[DFT (PBEsol)] L10 CoFe: net spin moment = 2.22 Bohr magnetons per atom [measured: CoFe (Pm-3m): saturation moment per atom = 2.5 μB (0 K)]
[PBEsol+SOC] AlFeMn2 [P4/mmm, #123], fixed Mn2FeGa cell: net spin moment = 1.36 Bohr magnetons per atom
[DFT (PBEsol)] FeLiO6Pb2 [R3, #146]: net spin moment = 0.13 Bohr magnetons per atom
[v2-sregTM] La2TeTi [R-3m, #166], fixed La2IrTe cell: net spin moment = 0.55 Bohr magnetons per atom
[DFT (PBEsol)] Ti2Te [P63/mmc], on the lattice of Pt2Te: net spin moment = 0.48 Bohr magnetons per atom
[mBEEF] Al3CoIr2Ti3 [P-62m, #189]: net spin moment = 0.05 Bohr magnetons per atom
[DFT (PBEsol)] CdNiSe4Sn [I-4, #82] (remark: not the ground state): net spin moment = 0.26 Bohr magnetons per atom
[DFT (PBEsol)] L12 Mn3Pt [Pm-3m], -1.2% uniaxial strain along [110] (remark: doubtful): net spin moment = 0.27 Bohr magnetons per atom